MgP2 (Pna21), substitutional Sc impurity at the P site
functional: the study of a defect (r2SCAN, against HSE06's band edges)
formation energy of the defect with the Fermi level at mid-gap, under growth conditions that favour it: 4.31 eV
ΔH_f of the defect at E_F = E_VBM + E_g/2 on its energetically preferred site, in its most favorable growth limit: 4.31 eV